Simulation summary

Compound & Symmetry & Functional & Result \\
\hline
TiPt2Zn & Fm-3m, no. 225 & r²SCAN & mean atomic volume 14.9 Å³/atom \\
InMoO4 & Cmmm, no. 65 & r2SCAN+U & density 6.31 g/cm^3; E_hull (compound itself excluded from the hull) 8 meV per atom \\
Cs2NdIO6 & Fm-3m, no. 225 & r2SCAN+rVV10 & formation enthalpy -1.81 eV atom⁻¹ \\
LaPdAs & P63/mmc, no. 194 & GGA-PBEsol & net magnetization 0.00 μB per atom \\